First-principles data

CuPtW (space group P4/nmm) was studied in DFT-HSE06, where its bulk modulus B_0 equals 225 GPa. AuPdNb6 (space group Pm-3) was studied in PET-OMAD-S (machine-learned potential), where its bulk modulus B_0 equals 178 GPa. Within PET-OMAD-S (machine-learned potential), BiCo (space group P6_3/mmc) is found to have a bulk modulus B_0 of 115 GPa. Cu3Ru (space group I4/mmm) was studied in DFT-PBEsol, where its bulk modulus B_0 equals 204 GPa. Within DFT-PBEsol, Al4PtLaGe2 (space group R-3m) is found to have a bulk modulus B_0 of 92 GPa. Li2PbF6 (lithium hexafluoroplumbate) (space group P-31m) was studied in SevenNet-0 (machine-learned potential), where its bulk modulus B_0 equals 41 GPa. CdTiSO6 (space group P312) was studied in DFT-PBEsol, where its bulk modulus B_0 equals 142 GPa. Within DFT-PBEsol, SnGe4Si (space group Imm2) is found to have a bulk modulus B_0 of 64 GPa. Within DFT (LDA), ScSbSe3 (space group P2_1/m) is found to have a bulk modulus B_0 of 36 GPa. Within GFN1-xTB (tight binding), Pd7Ti (space group Fm-3m) is found to have a bulk modulus B_0 of 147 GPa. Within PET-OMat-S (machine-learned potential), ordered Mg0.2Cd0.2Hg0.6Se (space group R3m) is found to have a bulk modulus B_0 of 43 GPa. Within DFT-PBEsol, ordered Sr0.5Ba0.5F2 (space group R-3m) is found to have a bulk modulus B_0 of 68 GPa. Within GFN1-xTB (tight binding), Sn2Ge3 (space group Imma) is found to have a bulk modulus B_0 of 67 GPa. BiInNa2Cl6 (space group R3) was studied in SevenNet-l3i5 (machine-learned potential), where its bulk modulus B_0 equals 15 GPa. Within DFT-PBEsol, Sr2Ba2AsSe2I (space group P2/m) is found to have a bulk modulus B_0 of 36 GPa. Within HSE06+D3(BJ), Hf2SnSSe5 (space group P3m1) is found to have a bulk modulus B_0 of 42 GPa. HfCuLaS4 (space group Imma) was studied in PET-OMAD-S (machine-learned potential), where its bulk modulus B_0 equals 64 GPa. MnSi2 (manganese disilicide) (space group P6_422) was studied in PET-OMat-S (machine-learned potential), where its bulk modulus B_0 equals 191 GPa. Within SevenNet-l3i5 (machine-learned potential), CsK2OCl (space group P4/mbm) is found to have a bulk modulus B_0 of 16 GPa. ZrGe4SiN8 (space group R3m) was studied in PET-OMat-S (machine-learned potential), where its bulk modulus B_0 equals 194 GPa. Within PET-OMat-S (machine-learned potential), Al6GaP7 (space group I-4m2) is found to have a bulk modulus B_0 of 81 GPa. Within DFT-PBEsol, ordered Mg0.2Cd0.2Zn0.6Se (space group Imm2) is found to have a bulk modulus B_0 of 58 GPa. Within DFT-PBEsol, MoSc2B6 (space group P6/mmm) is found to have a bulk modulus B_0 of 242 GPa. Ru6ZnSi (space group P4/mmm) was studied in DFT-PBEsol, where its bulk modulus B_0 equals 286 GPa.